PbBiTe3 (P-31m)
functional: DFT (LDA)
remark: doubtful: it includes the strain energy of another functional's geometry
ΔE$_f$: -0.01 eV per atom

orthorhombic GaAlN$_2$ (No. 25)
functional: DFT-PBEsol
ΔE$_f$: -1.06 eV per atom

SbSe2 (P-3m1)
functional: DFT (LDA)
remark: doubtful: it includes the strain energy of another functional's geometry
ΔE$_f$: -0.16 eV per atom

hexagonal SrSi$_4$O$_9$ (No. 188)
functional: WC
remark: doubtful: it includes the strain energy of another functional's geometry
ΔE$_f$: -2.85 eV per atom

rhombohedral MgSnSi$_2$O$_6$ (No. 148), R3 chemical order, 25% hetero-pairs
functional: r2SCAN+rVV10
ΔE$_f$: -2.73 eV per atom

tetragonal NbCoAl$_5$ (No. 123)
functional: BEEF-vdW
ΔE$_f$: -0.36 eV per atom

InMnRh2 (P4/mmm)
functional: PET-OMat-S (machine-learned potential)
ΔE$_f$: -0.31 eV per atom

rhombohedral ScTi$_2$AsO$_6$ (No. 146)
functional: DFT-PBEsol
ΔE$_f$: -2.59 eV per atom

orthorhombic CdPbAs$_2$ (No. 38)
functional: PET-OMAD-S (machine-learned potential)
ΔE$_f$: 0.12 eV per atom

Na2HgSiSSe3 (Cm)
functional: MACE-MPA-0 (machine-learned potential)
ΔE$_f$: -0.68 eV per atom

trigonal GeSb$_4$S$_7$ (No. 164)
functional: vdW-DF3-opt1
ΔE$_f$: -0.36 eV per atom

hexagonal SrIr$_3$Ga$_2$ (No. 191)
functional: DFT-r2SCAN
ΔE$_f$: -0.56 eV per atom

monoclinic silver sulphite (No. 14)
functional: SevenNet-0 (machine-learned potential)
ΔE$_f$: -0.74 eV per atom
observed: formation enthalpy = -116 kcal/mol, or -0.8384 eV/atom

orthorhombic Hf$_3$GeO$_8$ (No. 65)
functional: DFT-HSE06
remark: doubtful: it includes the strain energy of another functional's geometry
ΔE$_f$: -2.85 eV per atom

trigonal Al$_3$HfRh$_8$ (No. 156)
functional: DFT-HSE06
remark: doubtful: it includes the strain energy of another functional's geometry
ΔE$_f$: -0.44 eV per atom

orthorhombic SrMg$_2$Ag (No. 63)
functional: DFT-r2SCAN
ΔE$_f$: -0.21 eV per atom

orthorhombic TaGa$_2$O$_4$ (No. 74)
functional: BEEF-vdW
remark: doubtful: it includes the strain energy of another functional's geometry
ΔE$_f$: -1.75 eV per atom

tetragonal EuSnSeTe (No. 119)
functional: MACE-MPA-0 (machine-learned potential)
ΔE$_f$: -1.11 eV per atom

orthorhombic Hg$_2$ZnO$_3$ (No. 36)
functional: DFT-PBEsol
ΔE$_f$: -0.65 eV per atom

tetragonal Sr$_4$BaS$_5$ (No. 87)
functional: DFT (LDA)
remark: doubtful: it includes the strain energy of another functional's geometry
ΔE$_f$: -2.43 eV per atom

orthorhombic Co$_5$Pb (No. 65)
functional: DFT (LDA)
ΔE$_f$: 0.25 eV per atom

orthorhombic UAu$_2$ (No. 63)
functional: SevenNet-0 (machine-learned potential)
remark: doubtful: it relaxed to a cell whose proportions differ from the given one's by over 8%
ΔE$_f$: -0.11 eV per atom

rhombohedral CsAgF$_6$ (No. 148)
functional: DFT-r2SCAN
ΔE$_f$: -1.53 eV per atom

trigonal AgCuF$_6$ (No. 149)
functional: vdW-DF2
ΔE$_f$: -1.38 eV per atom

trigonal HfTaNbN$_3$ (No. 156)
functional: DFT-r2SCAN
ΔE$_f$: -1.39 eV per atom

monoclinic LiAgPbSe$_2$ (No. 13)
functional: DFT-PBEsol
ΔE$_f$: -0.51 eV per atom

CaZnSb2 (I4/mmm)
functional: PET-OMAD-S (machine-learned potential)
ΔE$_f$: -0.53 eV per atom

Mg3Hg3Se5Te (P3m1)
functional: DFT-HSE06
remark: doubtful: it includes the strain energy of another functional's geometry
ΔE$_f$: -0.83 eV per atom

Pb4Rh2Au2CN (I4/mmm)
functional: r2SCAN+SOC
remark: doubtful: it includes the strain energy of another functional's geometry
ΔE$_f$: 0.46 eV per atom

monoclinic Ti$_5$Au (No. 12)
functional: DFT-r2SCAN
ΔE$_f$: -0.14 eV per atom

Zr3Fe2Cu (Cmmm)
functional: MS-B86bl
remark: doubtful: it includes the strain energy of another functional's geometry
ΔE$_f$: -0.18 eV per atom

monoclinic C$_6$H$_8$Cl$_2$N$_2$Pt (No. 13)
functional: rMS-RPBEl
remark: doubtful: it includes the strain energy of another functional's geometry
ΔE$_f$: -0.13 eV per atom